First-principles data

transition-state theory on r2SCAN+rVV10 run on β-Si3N4(0001) with mixed OH/NH termination (6.0 and 6.0 groups per nm², respectively), tricarbonyl(trimethylenemethane)ruthenium adsorbed on a full inhibitor layer of bis(dimethylamino)dimethylsilane (bound by SiMe2(NMe2)2 + H* → SiC4H12N* + C2H7N; 2.0 per nm²), supercell area 1.50 nm², p_gas = 10 Pa (remark: not checked against measurements; the slab has a lower form; with estimated vibrations) finished: log10 of the equilibrium fractional coverage by the intact molecule at 250 °C, ignoring reactions = -10.9
transition-state theory on optB88-vdW//r2SCAN+rVV10 run on amorphous SiO2 with 4.1×10¹⁴ OH/cm², (1-ethyl-1,4-cyclohexadiene)(ethylbenzene)ruthenium adsorbed on a full inhibitor layer of bis(dimethylamino)dimethylsilane (bound by SiMe2(NMe2)2 + H* → SiC4H12N* + C2H7N; 2.1 per nm²), supercell area 1.45 nm², p_gas = 10 Pa (remark: not checked against measurements; one patch of a glass that a learned potential made; the slab has a lower form; with estimated vibrations) finished: log10 of the equilibrium fractional coverage by the intact molecule at 250 °C, ignoring reactions = -4.4
transition-state theory on HSE06-D3(BJ)//r2SCAN+rVV10 run on amorphous HfO2 with 6.7×10¹⁴ OH/cm², MoCl5 adsorbed on a full inhibitor layer of acetylacetone (enol) (bound by Hacac + OH* → C5H7O2* + H2O; 3.3 per nm²), less one molecule per cell,, supercell area 1.19 nm², p_gas = 10 Pa (remark: not checked against measurements; its electronic state is in doubt; one patch of a glass that a learned potential made; with estimated vibrations) finished: log10 of the equilibrium fractional coverage by the intact molecule at 400 °C, ignoring reactions = -7.9
transition-state theory on HSE06-D3(BJ)//r2SCAN+rVV10 run on amorphous Al2O3 with 7.2×10¹⁴ OH/cm², 1-octanethiol adsorbed, supercell area 2.22 nm², p_gas = 10 Pa (remark: not checked against measurements; one patch of a glass that a learned potential made; the slab has a lower form) finished: log10 of the equilibrium fractional coverage by the intact molecule at 250 °C, ignoring reactions = -2.7
transition-state theory on rev-vdW-DF2//r2SCAN+rVV10 run on bare TiN(100) surface, bis(cyclopentadienyl)ruthenium adsorbed on a full inhibitor layer of ethanol (bound by EtOH → C2H5O* + ½ H2; 6.7 per nm²), supercell area 1.78 nm², p_gas = 10 Pa (remark: not checked against measurements; with estimated vibrations) finished: log10 of the equilibrium fractional coverage by the intact molecule at 250 °C, ignoring reactions = -9.3
transition-state theory on r2SCAN+rVV10 run on bare tungsten(110), Mo(CO)6 adsorbed on a full inhibitor layer of methanesulfonic acid (bound by MeSO3H → CH3SO3* + ½ H2; 6.1 per nm²), less one molecule per cell,, supercell area 1.48 nm², p_gas = 10 Pa (remark: not checked against measurements; the reference layer relaxed to a lower form; with estimated vibrations) finished: log10 of the equilibrium fractional coverage by the intact molecule at 250 °C, ignoring reactions = -9.4
transition-state theory on r2SCAN+rVV10 run on bare ruthenium(0001), HfI4 adsorbed on a full inhibitor layer of (dimethylamino)trimethylsilane (bound by SiMe3(NMe2) → SiC5H14N* + ½ H2; 1.9 per nm²), less one molecule per cell,, supercell area 1.57 nm², p_gas = 10 Pa (remark: not checked against measurements; with estimated vibrations) finished: log10 of the equilibrium fractional coverage by the intact molecule at 250 °C, ignoring reactions = 0.0
transition-state theory on optB88-vdW//r2SCAN+rVV10 run on bare molybdenum(110), trimethylaluminium adsorbed, supercell area 1.12 nm², p_gas = 10 Pa (remark: not checked against measurements; a lower, reacted state exists) finished: log10 of the equilibrium fractional coverage by the intact molecule at 250 °C, ignoring reactions = 0.0
transition-state theory on HSE06-D3(BJ)//r2SCAN+rVV10 run on hydroxylated ZrO2(-111) in the monoclinic phase, with 4.5 bridging OH/nm², MoO2Cl2 adsorbed on a full inhibitor layer of butanal (bound by butanal + H* → C4H9O*; 3.0 per nm²), less one molecule per cell,, supercell area 1.33 nm², p_gas = 10 Pa (remark: not checked against measurements; with estimated vibrations) finished: log10 of the equilibrium fractional coverage by the intact molecule at 400 °C, ignoring reactions = 0.0
transition-state theory on optB88-vdW//r2SCAN+rVV10 run on bare copper(111), methanesulfonic acid adsorbed, supercell area 0.88 nm², p_gas = 10 Pa (remark: not checked against measurements) finished: log10 of the equilibrium fractional coverage by the intact molecule at 250 °C, ignoring reactions = -7.2
transition-state theory on r2SCAN+rVV10 run on Si0.5Ge0.5(100)-(2×1):H (1 H per dimer atom), GeH4 adsorbed, supercell area 1.22 nm², p_gas = 10 Pa (remark: not checked against measurements; one random arrangement of the alloy) finished: log10 of the equilibrium fractional coverage by the intact molecule at 250 °C, ignoring reactions = -8.6